First-principles data

Crystal  Symmetry  Case  Functional  Remark  Adsorption energy ΔE<sub>ads</sub> of H<sub>2</sub> dissociated into neighboring fragments, calculated with r2SCAN [eV]
MgZr<sub>3</sub>  Pm-3m, cubic  (100) slab  DFT-r2SCAN  on the Zr side of (100), next to Zr  -1.99
PrAg8Al4  I4/mmm  (101) surface  DFT-r2SCAN  on the PrAg2Al2 side of (101), next to Al and Pr  -0.90
Ti3ZnN  Cmcm  (010) surface  DFT-r2SCAN  on (010), next to Ti  -1.36
Eu2ZnSn3  P63/mmc  (10-14) surface  DFT-r2SCAN  on (10−14), next to Eu, Sn and Zn  -0.38
LaMg<sub>3</sub>  Fm-3m, cubic  (110) slab  DFT-r2SCAN  on (110), next to La and Mg  -0.93
Sc7Ga2Te2  Imm2  (010) surface  DFT-r2SCAN  on the Sc side of (010), next to Sc  -2.21
Ba<sub>6</sub>IrO<sub>2</sub>  C2/c, monoclinic  (100) slab  DFT-r2SCAN  on (100), next to Ba and Ir  -1.17
Mn<sub>6</sub>FeZnN<sub>2</sub>  P4/mmm, tetragonal  (001) slab  DFT-r2SCAN  on the MnZn side of (001), next to Mn and Zn  0.09
ZnAlSbTe  R3m, rhombohedral  (11-20) slab  DFT-r2SCAN  on (11−20), nearest to Al and Sb  0.27
Y<sub>2</sub>C electride  R-3m, rhombohedral  (0001) slab  DFT-r2SCAN  on (0001), next to Y  -2.14
ScMgGa<sub>2</sub>  P4/mmm, tetragonal  (100) slab  DFT-r2SCAN  on the MgGa side of (100), next to Ga  -0.10
chalcopyrite ZnSiAs2  I-42d  (110) surface  DFT-r2SCAN  on (110), next to As and Si  -0.99